DFT results

Task: estimate the r2SCAN result for ordered Sc0.6Ga0.2In0.2N (space group Imm2, No. 44).
Answer: lowest q = 0 optical phonon frequency ν_opt (minus sign if imaginary) -68.69 cm-1, direction-averaged optical dielectric constant 8.768 and long-wavelength refractive index n_∞ averaged over polarisation directions 2.961